Formula, Case, Theory, Remark, Result
"SnCl2 adsorbed on hydroxylated α-Al2O3(0001), with 15.3 bridging OH per nm²", "coverage 0.73 per nm², intact", r2SCAN+rVV10, -, "closest bonding distance of adsorbate Sn to surface O 2.24 Å; O-H(surf)···Cl hydrogen bond length (shortest, H···Cl) 2.09 Å; largest Sn-Cl bond length change, adsorbed minus free molecule 0.239 Å"
"Sn(NMe2)4 adsorbed on hydroxylated anatase TiO2(001), with 4.7 terminal OH per nm²", "coverage 0.78 per nm², intact", r2SCAN+rVV10, the real surface's reconstruction is left out, "closest bonding distance of adsorbate Sn to surface O 2.22 Å; closest bonding distance of adsorbate N to surface Ti 2.18 Å; largest Sn-N bond length change, adsorbed minus free molecule 0.136 Å; largest C-N bond length change, adsorbed minus free molecule 0.029 Å; largest C-H bond length change, adsorbed minus free molecule -0.014 Å"
"SnBr₄-adsorbed α-cristobalite SiO₂ (101) surface, 4.9 single silanol groups/nm²", "coverage 0.61 per nm², intact", r2SCAN+rVV10, -, "closest bonding distance of adsorbate Sn to surface O 2.47 Å; O-H(surf)···Br hydrogen bond length (shortest, H···Br) 2.52 Å; largest Br-Sn bond length change, adsorbed minus free molecule 0.046 Å"